DFT results

## HfCl4/In0.5Ga0.5As(110) adsorption system with a bare substrate, coverage 0.69 × 10¹⁴ cm⁻², molecular state
RPA@PBEsol//r2SCAN+rVV10 results
remark: not checked against measurements; the alloy is an ordered stand-in
ΔE_ads (negative means binding): -1.12 eV

## hexagonal lanthanum(III) oxide, Al-for-La substitution, charge +1, spin 1/2, about Cs symmetry, nucleus: O with 4 La at 2.38 to 2.44 Å, 2.96 Å from the atom with the most spin, mean of 2 alike
r2SCAN on HSE06 geometries results
remark: in a test radical the isotropic part was over 25% off the all-electron value
¹⁷O A_iso: -3.53 MHz
¹⁷O dipolar hyperfine coupling T (A∥ = a_iso + 2T): -4.65 MHz

## O vacancy in a stack of monoclinic HfO2(010) sandwiched between TiN(001) electrodes, 2.0 Å from the outermost atomic plane of the electrode at interface 1, coordinated by 3 Hf and 1 Ti, 9.4×10¹³ cm⁻²
r²SCAN results
remark: one site in one model; only its sign was checked against measurements
ΔΦB,n (> 0 when the effective work function increases): -0.08 eV

## reaction cyclo[C(CH(CH3)2)CHCHC(CH3)(O)CHCH]* → cymene* + O* on Ru(10-15), cymene: p-cymene
r2SCAN+rVV10//rev-vdW-DF2 results
remark: the same calculation in rev-vdW-DF2 missed its lab check
Ea from the adsorbed reactant: 0.21 eV

## MoONCl2* dissociation to MoOCl2* and N* on β-Mo2N(001) (Mo/N termination)
harmonic transition-state theory on r2SCAN+rVV10//rev-vdW-DF2 results
remark: the same calculation in rev-vdW-DF2 missed its lab check on barriers
lg(k_fwd/s⁻¹) at 200 °C: -6.0
lg(k_fwd/s⁻¹) at 300 °C: -2.6
lg(k_fwd/s⁻¹) at 400 °C: -0.2
log10 of the reverse rate constant in s⁻¹ at 300 °C, per site at unit coverages: 0.1

## cristobalite-like germanium(IV) selenide (I-42d), vanadium-for-Ge substitution, Δμi = 0 for all elements, relative to the elemental phases
rev-vdW-DF2 with HSE06 band edges results
remark: not checked against measurements
formation energy (EF = Eg/2): -0.55 eV
ground-state defect charge for EF − EV = Eg/2: 0.00 e

## C-type yttrium(III) oxide, Pt-for-Y substitution, Wyckoff 24d, CN = 6 (O), d_avg = 2.28 Å
r2SCAN with HSE06 band edges results
remark: a charge may not be stable
zero-phonon line (ZPL) for electron capture at q = 0: 3.02 eV
relaxation energy E_rel (electron capture, initial charge 0): 1.36 eV
average vibrational quantum for electron capture by a centre of charge 0: 45 meV
classical electron capture barrier ΔEb (initial charge 0): 0.51 eV
PL band width W(300 K) for electron capture by the 0 state: 0.69 eV

## diamond cubic Si (Fd-3m), vacancy of Si next to a vacancy of Si, charge -1, spin 1/2, about Cs symmetry, nucleus: Si with 4 Si at 2.36 to 2.40 Å, 4.32 Å from the atom with the most spin, mean of 2 alike
HSE06 results
remark: the ground state is unsure; may not be the lowest state of this charge; may be spin-contaminated; not the lowest state that a search found; the isotropic part lacks core polarization
²⁹Si a_iso: -31.4 MHz
anisotropic ²⁹Si hyperfine constant b (A∥ = a + 2b): -4.30 MHz

## aqueous conversion of [Pb(C4H4O6)(H2O)] (distorted seesaw, singlet, ligand bound by 1 alcohol OH and 2 carboxyl O, protonated at alcohol O and coordinated alcohol O) to [Pb(C4H4O6)(H2O)2] (square pyramidal, singlet, ligand bound by 1 alcohol OH and 2 carboxyl O, protonated at alcohol O and coordinated alcohol O), balanced by liquid water; ligand, in any protonation state: L-tartrate
r2SCAN-D4/SMD//B3LYP-D4 with no outer waters results
remark: not checked against measurements
standard Gibbs energy change at 25 °C: 10.1 kJ mol⁻¹

## N2H4* → 2 NH2* on F-precovered Mo(110) (10.7 F/nm²), cell cross-section 1.12 nm^2
optB88-vdW//rev-vdW-DF2 results
remark: the same calculation in rev-vdW-DF2 missed its lab check on clean surfaces' barriers; the layer has a lower arrangement that the search missed
Ea from the adsorbed reactant: 0.69 eV
Ea,rev (from separately adsorbed products): 2.77 eV
change in apparent activation energy relative to the clean surface, both measured from the gas phase: -0.02 eV

## quartz (silicon(IV) oxide) (P3_221), B-for-Si substitution next to a Mg-for-Si substitution, charge 0, spin 1/2, about C1 symmetry, nucleus: Si with 4 O at 1.59 to 1.72 Å, 2.43 Å from the atom with the most spin
PBEsol on HSE06 geometries results
remark: the isotropic part lacks core polarization
²⁹Si a_iso: 12.6 MHz
anisotropic ²⁹Si hyperfine constant b (A∥ = a + 2b): -0.63 MHz

## NH2* on Co/Si-terminated CoSi2(110)
rev-vdW-DF2 results
net QTAIM charge on the adsorbate: -0.76 e
Δφ on adsorption at 1.21 nm² per adsorbate: -0.47 eV
highest-frequency harmonic mode of the adsorbate: 3392 cm^-1

## amorphous ternary oxide containing indium and zinc in a mole ratio of 1 to 3, Zn atom (bonded to 4 O; 2.31 Å from the defect) at an O vacancy (charge +2; the missing O was bonded to 1 In and 3 Zn; nearest metals Zn at 2.0 Å, Zn at 2.3 Å, In at 2.6 Å, Zn at 2.7 Å and Zn at 3.3 Å)
LAK on r2SCAN geometries results
remark: such values missed their lab check; a learned potential made the glass
⁶⁷Zn quadrupolar coupling constant C_Q: 41.9 MHz

## rock-salt titanium(IV) carbide, C-vacancy-assisted migration of C-site N, path: the lowest for long-range travel
PBEsol results
remark: a rival form or path lies close; not checked against measurements
migration barrier at a hydrostatic volumetric strain of -1.5%: 4.074 eV
migration barrier at a hydrostatic volumetric strain of +1.5%: 3.691 eV
migration energy at -2% biaxial strain in the (001) plane for the most favorable orientation: 4.120 eV
migration energy at +2% biaxial strain in the (001) plane for the most favorable orientation: 3.284 eV
Em under [100] uniaxial stress at -1% strain (most favourable orientation): 3.859 eV
Em under [100] uniaxial stress at +1% strain (most favourable orientation): 3.754 eV

## CrB-type niobium monoboride
RPBE + Boltzmann transport results
remark: the same calculation in r2SCAN missed its lab check
EMFP at 295 K, ∥ a (ρλ product / phonon-limited resistivity): 14.7 nm
EMFP at 295 K, ∥ b (ρλ product / phonon-limited resistivity): 14.2 nm
electron mean free path λ along c at 295 K, from the ρλ product and the phonon-limited resistivity: 14.7 nm
current-weighted electron mean free path along the a axis at 295 K: 16.1 nm
electron mean free path along [010], weighted by contribution to the current, at 295 K: 15.5 nm
current-weighted electron mean free path along the c axis at 295 K: 15.9 nm

## Ga dangling bond (back-bonds to two As and one O) near Al2O3 on In0.5Ga0.5As(001) with a cation-terminated surface, 0.5 Å into the In0.5Ga0.5As from interface 2, the lower cation-terminated (001) face of In0.5Ga0.5As against Al2O3, total charge 0, reaction: Ga• + H2O → Ga-OH + H
r2SCAN + transition-state theory with a kT/h prefactor results
remark: one path at one site in one model; the released atom ends up bonded, not free; the products have a lower arrangement; not checked against measurements
log10(k_rev/s⁻¹) with zero-point energy correction at 125 °C: 10.5
log10(k_rev/s⁻¹) with zero-point energy correction at 400 °C: 11.7

## the gas-phase dissociative electron attachment e⁻ + MnI(CO)3 → MnI(CO)2⁻ + CO
B2GP-PLYP-D3(BJ)//ωB97X-D3(BJ) results
remark: not checked against measurements; the double hybrid and the other functionals disagree; a ground state's spin is unsure
thermochemical threshold at 0 K: 0.09 eV

## the gas-phase dissociative ionization e⁻ + NEtMe → NEt + CH3⁺ + 2 e⁻, parent molecule: ethylmethylaminyl radical
CCSD(T)//ωB97X-D3(BJ) results
remark: not checked against measurements
thermochemical threshold at 0 K: 12.90 eV

## single Co atom on free-standing monolayer 1H-MoSe2 with a single Mo vacancy, at the relaxed adatom position
r2SCAN+rVV10 results
remark: this method missed its lab check
distance of the atom from the monolayer mid-plane: 0.06 Å

## Si4O5N2 (amorphous), one H2 molecule, TS at one cell's bottleneck, 7 Si/1 N/6 O ring, center 1.79 Å from nearest undisplaced glass atom, min. contact H–O 2.20 Å
r2SCAN+rVV10 results
remark: a learned potential made the glass
net AIM charge on the molecule: 0.00 e
intramolecular bond distance: 0.736 Å
maximum host-atom displacement: 0.48 Å
strain energy of the glass network: 0.34 eV

## wurtzite AlN (P63mc), As on N's site, charge +1, spin 1/2, about C3v symmetry, nucleus: Al with 4 N at 1.88 to 1.90 Å, 3.61 Å from the atom with the most spin, mean of 6 alike
DD-PBE0 on HSE06 geometries results
remark: the isotropic part lacks core polarization
²⁷Al isotropic hyperfine coupling constant: -1.93 MHz
²⁷Al dipolar hyperfine coupling b (A∥ = a_iso + 2b): 0.29 MHz

## GaP (F-43m), slip by 1/2[1-10] on (111), in the shuffle set, under 2% tensile biaxial strain in the plane
PBEsol on r2SCAN geometries results
remark: not checked against measurements
unstable stacking fault energy γ_usf with in-plane relaxation also allowed: 1305 mJ/m²

## Si dangling bond (backed by three Si) near the interface of SiO2 on Si(001) under 1.5% biaxial tension, 0.9 angstroms inside the silicon from interface 2
TASK results
remark: one site in one model; the same calculation in HSE06 failed its lab check
U_eff (q = 0): 1.20 eV

## Hacac adsorbed on Si-terminated IrSi(011) (axes b < a < c), Hacac: acetylacetone (enol)
r2SCAN+rVV10//rev-vdW-DF2 results
remark: the same calculation in rev-vdW-DF2 missed its lab check on binding energies
G_ads (harmonic), 10 Pa, 200 °C: -0.64 eV
G_ads (harmonic), 10 Pa, 300 °C: -0.34 eV
G_ads (harmonic), 10 Pa, 400 °C: -0.04 eV

## initially bare GaN(10-10), after adsorbing 2.0 HCl per nm², 0.99 nm² cell
HSE06//r2SCAN+rVV10 results
shift of the vacuum level from the unmodified surface, relative to the potential deep in the slab: 0.88 eV

## gas-phase oxidative addition of CH4 to RhCl(PF3) to form RhH(CH3)Cl(PF3)
ωB97X-D3(BJ) results
r(C···H) in the product (cleaved bond): 2.53 Å
BO_Mayer(C–H) of the broken bond in the product: 0.03
d(Rh–C) of the new bond in the product: 2.02 Å
MBO of the newly formed Rh–C bond in the product: 1.07
d(Rh–H) of the new bond in the product: 1.50 Å
MBO of the newly formed Rh–H bond in the product: 0.93

## bare TiN(100), reaction Ru(tmm)(CO)3 → Ru(tmm)(CO)2* + CO* (Ru(tmm)(CO)3 = tricarbonyl(trimethylenemethane)ruthenium) at a full inhibitor layer of N,N-dimethylaniline (bound by PhNMe2 → C8H10N* + ½ H2; 2.2 per nm²), 1.78 nm² cell, gas at 10 Pa
transition-state theory on optB88-vdW//r2SCAN+rVV10 results
remark: not checked against measurements; with estimated vibrations
log10 kr (reverse reaction, kr in s⁻¹) at 250 °C: 4.4

## pseudomorphic Pd film on Mg(0001)
rev-vdW-DF2 results
remark: the same calculation in r2SCAN+rVV10 missed its lab check on wetting
energy cost per film atom of growing monolayer 1 from strain-free bulk metal (negative when wetting is favoured): -0.13 eV
film growth energy per atom for monolayer 2, referenced to the relaxed bulk metal: 0.60 eV
film growth energy per atom for monolayer 3, referenced to the relaxed bulk metal: 0.27 eV
change in surface energy on adding the first monolayer, relative to the bulk metal: -0.23 J m⁻²
monolayer binding energy per adatom, relative to atoms in vacuum, for the first ML (> 0 if bound): 4.15 eV
energy per film atom to move the first monolayer from on top of the substrate to just below its top layer: -0.90 eV

## amorphous Al2O3 on amorphous In3GaZn2O8, interstitial H (charge +1; 4.1 Å into the amorphous Al2O3 from the interface; nearest its centre are H at 0.0 Å, O at 1.0 Å and O at 1.5 Å) in a stack
PBEsol on HSE06 geometries results
remark: atoms' shifts narrowly missed their lab check; one small model of the interface; includes a wider rearrangement of the stack
initial-state O 1s binding energy shift due to the defect, for a single atom 3.4 Å from the defect centre: 0.24 eV
initial-state contribution to the defect-induced O 1s binding-energy shift ΔEB of an individual atom 3.5 Å from the defect center (algebraically lower of 2 distinct shifts at that distance): 0.17 eV
average initial-state O 1s BE shift due to the defect for the 2 atoms in the higher-valued of 2 groups 3.5 Å from its center: 0.31 eV

## Heusler Ni2VAl, at the r2SCAN equilibrium geometry
PBEsol + Boltzmann transport with a constant mean free path results
remark: the same calculation in r2SCAN missed its lab check; the lattice has imaginary phonons at 295 K in one or more functionals
normal Hall coefficient at 295 K (low field, negative for n-type conduction): 1.37 ×10⁻¹⁰ m³/C

## As on the Si site at the (103)[010] symmetric tilt grain boundary in C11b WSi2, A = 1.00 nm² per solute
r²SCAN results
remark: not checked against measurements
free-surface minus interface segregation energy per solute atom (Rice-Wang, negative = embrittling), with the most stable site on either fracture surface: -1.47 eV
change in work of separation per area, solute in the most favourable surface site on either side of the fracture: -0.24 J m⁻²
FS segregation energy of the solute from a substitutional site in bulk WSi2, minimum-energy site on either fracture surface (negative = bound): -1.78 eV

## KB6 (potassium hexaboride) (Pm-3m), at the r2SCAN equilibrium geometry
HSE06 results
resistivity–mean free path product, constant-λ approximation: 17.6 ×10⁻¹⁶ Ω m²